Computed values

LiRhAl$_{2}$ (space group Fm-3m); DFT-LDA; density 5.23 g/cm³; energy above competing phases -40 meV/atom; states at Fermi level 0.36 per eV per atom
GeNb$_{3}$N$_{4}$ (space group P-3m1); DFT (r2SCAN); density 7.61 g/cm³; energy above competing phases 381 meV/atom; cohesive energy 5.98 eV/atom; states at Fermi level 0.36 per eV per atom